Q: What does scalar-relativistic ωB97M-V give for an isolated Si⁰–Re⁰ atom pair (lowest state found, referenced to the free atoms) (remark: not checked against measurements; lacks spin-orbit coupling, which matters here)?
A: The interatomic potential at 0.9 Å is 186.8 eV, the interatomic potential at 1 Å is 117.2 eV, the interatomic potential at 1.1 Å is 74.16 eV, the interatomic potential at 1.2 Å is 47.45 eV, the interatomic potential at 1.3 Å is 30.20 eV and the interatomic potential at 1.4 Å is 18.39 eV.